Relaxed structures from a DFT study of these cases:
- the etch step (*Ge)(*Si)(*SiCl)GeCl + H(g) → (*Ge)(*SiCl)GeHCl + *Si• (H• breaking the Ge-Si back bond, from the Ge side) on Si0.5Ge0.5(100)-(2×1), with one Cl on each dimer atom
- the etch step H(g) → H (on the site's neighbour Si), with the surface's Si-Si parted (the first reaction of H• near the Ge-Si back bond of (*Ge)(*Si)(*SiCl)GeCl) on Si0.5Ge0.5(100)-(2×1), with one Cl on each dimer atom

They can include metastable forms, forms that only their symmetry keeps from distorting, and reference structures, such as a clean host or a free molecule. Many lattices were held, and may come from another functional. Learned potentials proposed many of the starting structures, and made any amorphous part.

A slab (8 Cl, 28 Ge, 17 H and 28 Si atoms, net moment 1 μB), relaxed in r2SCAN+rVV10 with the first 32 atoms held:
81
Lattice="11.0667 0 0 0 11.0667 0 0 0 25" pbc="T T F"
H 3.596 0.844 6.008
H 9.13 0.837 6.005
H 4.705 1.918 6.013
H 10.255 1.961 6.027
H 0.814 3.578 6.035
H 6.37 3.603 6.013
H 1.926 4.693 6.019
H 7.489 4.716 6.039
H 9.122 6.337 6.039
H 3.593 6.367 6
H 4.722 7.495 6.027
H 10.248 7.492 6.04
H 0.82 9.111 6.042
H 6.348 9.117 6.04
H 1.931 10.231 6.012
H 7.464 10.232 6.009
Ge 2.767 0 6.954
Ge 8.3 0 6.954
Si 0 2.767 6.954
Ge 5.533 2.767 6.954
Ge 2.767 5.533 6.954
Si 8.3 5.533 6.954
Si 0 8.3 6.954
Si 5.533 8.3 6.954
Si 1.383 1.383 8.337
Ge 6.917 1.383 8.337
Si 4.15 4.15 8.337
Ge 9.683 4.15 8.337
Si 1.383 6.917 8.337
Si 6.917 6.917 8.337
Ge 4.15 9.683 8.337
Ge 9.683 9.683 8.337
Si 2.723 2.806 9.668
Si 0.05 5.513 9.7
Ge 5.537 5.533 9.722
Ge 2.753 8.281 9.74
Si 8.257 8.298 9.684
Si 5.546 11.048 9.715
Ge 0.002 0.044 9.761
Ge 8.33 2.744 9.785
Ge 4.111 1.384 10.994
Ge 9.662 6.897 10.994
Si 1.365 4.123 11.122
Si 6.938 4.166 11.071
Si 1.402 9.704 11.069
Si 9.716 1.402 11.223
Ge 4.164 6.924 11.217
Ge 6.904 9.663 11.164
Ge 5.535 2.775 12.378
Si 8.278 5.541 12.385
Ge 11.054 8.323 12.377
Si 2.768 11.054 12.386
Si 0.036 2.764 12.571
Ge 2.726 5.492 12.596
Si 5.537 8.306 12.644
Ge 8.339 11.06 12.622
Si 1.431 1.293 13.832
Ge 6.831 1.411 13.938
Ge 4.217 4.102 13.946
Ge 9.655 4.225 13.874
Si 6.969 6.845 13.859
Ge 1.296 6.963 13.933
Si 9.772 9.628 13.91
Si 4.099 9.766 13.858
Si 5.009 0.441 15.141
Ge 3.265 2.182 15.123
Ge 7.76 3.321 15.144
Si 6.04 5.096 15.141
Ge 8.813 7.777 15.105
Ge 2.247 8.879 15.112
Si 0.479 10.607 15.09
Si 10.549 6.033 15.165
Cl 11.04 0.074 16.999
Cl 11.014 5.533 17.09
Cl 5.561 5.619 17.059
Cl 8.243 8.31 17.128
Cl 5.487 10.991 17.06
Cl 2.697 2.69 17.151
Cl 8.278 2.834 17.191
Cl 2.767 8.398 17.156
H 5.492 8.31 18.749

A slab (8 Cl, 28 Ge, 17 H and 28 Si atoms, net moment 1 μB), relaxed in r2SCAN+rVV10 with the first 32 atoms held:
81
Lattice="11.0667 0 0 0 11.0667 0 0 0 25" pbc="T T F"
H 3.596 0.844 6.008
H 9.13 0.837 6.005
H 4.705 1.918 6.013
H 10.255 1.961 6.027
H 0.814 3.578 6.035
H 6.37 3.603 6.013
H 1.926 4.693 6.019
H 7.489 4.716 6.039
H 9.122 6.337 6.039
H 3.593 6.367 6
H 4.722 7.495 6.027
H 10.248 7.492 6.04
H 0.82 9.111 6.042
H 6.348 9.117 6.04
H 1.931 10.231 6.012
H 7.464 10.232 6.009
Ge 2.767 0 6.954
Ge 8.3 0 6.954
Si 0 2.767 6.954
Ge 5.533 2.767 6.954
Ge 2.767 5.533 6.954
Si 8.3 5.533 6.954
Si 0 8.3 6.954
Si 5.533 8.3 6.954
Si 1.383 1.383 8.337
Ge 6.917 1.383 8.337
Si 4.15 4.15 8.337
Ge 9.683 4.15 8.337
Si 1.383 6.917 8.337
Si 6.917 6.917 8.337
Ge 4.15 9.683 8.337
Ge 9.683 9.683 8.337
Si 2.727 2.804 9.67
Si 0.055 5.511 9.695
Ge 5.534 5.54 9.73
Ge 2.757 8.277 9.738
Si 8.252 8.301 9.687
Si 5.549 11.044 9.713
Ge 0.006 0.043 9.766
Ge 8.333 2.739 9.781
Ge 4.125 1.374 11.003
Ge 9.663 6.891 10.982
Si 1.37 4.124 11.123
Si 6.94 4.159 11.064
Si 1.404 9.684 11.076
Si 9.719 1.402 11.227
Ge 4.158 6.934 11.232
Ge 6.9 9.671 11.173
Si 2.71 0.033 12.362
Ge 5.546 2.774 12.382
Si 8.301 5.517 12.366
Ge 11.048 8.307 12.375
Si 0.036 2.772 12.569
Ge 2.725 5.492 12.606
Ge 8.338 11.065 12.629
Si 5.548 8.307 12.655
Si 1.424 1.304 13.838
Si 6.993 6.823 13.81
Ge 4.223 4.098 13.943
Ge 9.663 4.227 13.873
Ge 1.295 6.968 13.941
Si 9.773 9.623 13.9
Ge 6.831 1.414 13.952
Si 4.49 9.366 14.527
Ge 3.266 2.177 15.115
Ge 7.768 3.331 15.146
Si 6.047 5.104 15.121
Ge 8.807 7.774 15.089
Si 0.472 10.617 15.078
Si 5.042 0.478 15.237
Si 10.547 6.034 15.171
Ge 2.216 8.878 15.162
H 5.165 8.582 15.62
Cl 11.01 0.088 16.979
Cl 5.552 5.661 17.025
Cl 2.679 2.712 17.134
Cl 10.986 5.513 17.094
Cl 8.205 8.342 17.094
Cl 5.546 0.318 17.219
Cl 8.304 2.885 17.197
Cl 2.396 8.373 17.271

A slab (8 Cl, 28 Ge, 17 H and 28 Si atoms, net moment 1 μB), relaxed in r2SCAN+rVV10 with the first 32 atoms held:
81
Lattice="11.0667 0 0 0 11.0667 0 0 0 25" pbc="T T F"
H 3.596 0.844 6.008
H 9.13 0.837 6.005
H 4.705 1.918 6.013
H 10.255 1.961 6.027
H 0.814 3.578 6.035
H 6.37 3.603 6.013
H 1.926 4.693 6.019
H 7.489 4.716 6.039
H 9.122 6.337 6.039
H 3.593 6.367 6
H 4.722 7.495 6.027
H 10.248 7.492 6.04
H 0.82 9.111 6.042
H 6.348 9.117 6.04
H 1.931 10.231 6.012
H 7.464 10.232 6.009
Ge 2.767 0 6.954
Ge 8.3 0 6.954
Si 0 2.767 6.954
Ge 5.533 2.767 6.954
Ge 2.767 5.533 6.954
Si 8.3 5.533 6.954
Si 0 8.3 6.954
Si 5.533 8.3 6.954
Si 1.383 1.383 8.337
Ge 6.917 1.383 8.337
Si 4.15 4.15 8.337
Ge 9.683 4.15 8.337
Si 1.383 6.917 8.337
Si 6.917 6.917 8.337
Ge 4.15 9.683 8.337
Ge 9.683 9.683 8.337
Si 2.724 2.805 9.668
Si 0.051 5.513 9.7
Ge 5.539 5.531 9.724
Ge 2.753 8.281 9.74
Si 8.257 8.298 9.684
Si 5.546 11.048 9.715
Ge 0.002 0.044 9.763
Ge 8.33 2.744 9.786
Ge 4.113 1.384 10.996
Ge 9.662 6.896 10.993
Si 1.365 4.123 11.124
Si 6.939 4.165 11.074
Si 1.403 9.704 11.07
Si 9.716 1.402 11.225
Ge 4.163 6.923 11.216
Ge 6.905 9.663 11.164
Ge 5.538 2.774 12.383
Si 8.28 5.541 12.387
Ge 11.054 8.322 12.376
Si 2.768 11.055 12.389
Si 0.036 2.764 12.573
Ge 2.726 5.491 12.597
Si 5.538 8.306 12.642
Ge 8.339 11.059 12.624
Si 1.431 1.294 13.836
Ge 6.834 1.411 13.944
Ge 4.217 4.101 13.948
Ge 9.655 4.226 13.879
Si 6.969 6.845 13.858
Ge 1.295 6.962 13.933
Si 9.775 9.629 13.911
Si 4.104 9.767 13.858
Si 5.01 0.441 15.144
Ge 3.266 2.183 15.128
Si 6.039 5.098 15.139
Ge 8.813 7.779 15.105
Ge 2.251 8.879 15.106
Si 0.48 10.607 15.094
Ge 7.761 3.323 15.152
Si 10.55 6.034 15.168
Cl 11.044 0.063 17.008
Cl 11.02 5.539 17.093
Cl 5.557 5.632 17.054
Cl 8.233 8.317 17.125
Cl 5.499 10.998 17.062
Cl 2.709 2.685 17.162
Cl 8.276 2.846 17.202
Cl 2.764 8.391 17.15
H 5.545 8.299 18.748

A slab (8 Cl, 28 Ge, 17 H and 28 Si atoms, net moment 1 μB), relaxed in r2SCAN+rVV10 with the first 32 atoms held:
81
Lattice="11.0667 0 0 0 11.0667 0 0 0 25" pbc="T T F"
H 3.596 0.844 6.008
H 9.13 0.837 6.005
H 4.705 1.918 6.013
H 10.255 1.961 6.027
H 0.814 3.578 6.035
H 6.37 3.603 6.013
H 1.926 4.693 6.019
H 7.489 4.716 6.039
H 9.122 6.337 6.039
H 3.593 6.367 6
H 4.722 7.495 6.027
H 10.248 7.492 6.04
H 0.82 9.111 6.042
H 6.348 9.117 6.04
H 1.931 10.231 6.012
H 7.464 10.232 6.009
Ge 2.767 0 6.954
Ge 8.3 0 6.954
Si 0 2.767 6.954
Ge 5.533 2.767 6.954
Ge 2.767 5.533 6.954
Si 8.3 5.533 6.954
Si 0 8.3 6.954
Si 5.533 8.3 6.954
Si 1.383 1.383 8.337
Ge 6.917 1.383 8.337
Si 4.15 4.15 8.337
Ge 9.683 4.15 8.337
Si 1.383 6.917 8.337
Si 6.917 6.917 8.337
Ge 4.15 9.683 8.337
Ge 9.683 9.683 8.337
Si 2.718 2.817 9.684
Si 0.052 5.516 9.707
Ge 5.523 5.535 9.718
Ge 2.752 8.278 9.742
Si 8.285 8.289 9.67
Si 5.538 11.054 9.706
Ge 0.004 0.034 9.764
Ge 8.332 2.74 9.786
Ge 4.089 1.365 11.004
Ge 9.677 6.897 11.016
Si 6.92 4.159 11.055
Si 1.384 9.677 11.079
Ge 6.94 9.678 11.1
Si 9.725 1.397 11.222
Si 1.366 4.154 11.155
Ge 4.159 6.926 11.225
Ge 5.514 2.775 12.37
Si 8.267 5.524 12.364
Ge 11.06 8.318 12.441
Si 2.748 11.012 12.397
Si 0.046 2.752 12.575
Si 5.618 8.31 12.554
Ge 8.326 11.064 12.607
Ge 2.706 5.549 12.667
Si 4.263 9.806 13.739
Si 1.434 1.266 13.841
Ge 9.629 4.202 13.844
Si 6.977 6.848 13.829
Ge 6.856 1.452 13.929
Ge 4.195 4.098 13.944
Si 9.724 9.629 13.921
Ge 1.267 7.007 14.082
H 3.512 8.982 14.78
Si 5.059 0.455 15.102
Ge 3.281 2.158 15.121
Si 6.008 5.125 15.104
Ge 8.8 7.752 15.126
Ge 7.731 3.363 15.151
Si 10.502 5.96 15.17
Si 0.309 10.732 15.15
Ge 1.755 8.82 15.786
Cl 10.622 0.539 16.842
Cl 10.876 5.188 17.026
Cl 5.491 5.702 17
Cl 5.444 10.864 17.002
Cl 8.2 8.29 17.138
Cl 2.753 2.609 17.175
Cl 8.041 2.901 17.245
Cl 0.942 8.301 17.745
